GaAl3O6 (R3), temperature: 300
functional: PET-OMAD, anharmonic (SCPH), on a structure that the potential relaxed and DFT didn't
lowest static mode wavenumber in the superlattice at room temperature from SCPH using a machine-learned force field: 120 cm^-1
static frequency of the softest cell-doubling mode at room temperature (SCPH, machine-learned potential): 155 cm^-1
static-limit frequency of the softest q = 0 optical phonon (if polar) at room temperature from SCPH with a machine-learned force field: 209 cm^-1
anharmonicity metric σ$_{A}$ (MLFF-based SCPH, T = 300 K): 0.20
vibrational free energy F$_{vib}$ at room temperature (SCPH, ML potential): 70.1 meV per atom
onset temperature of phonon stability (SCPH, ML potential): 0.0 K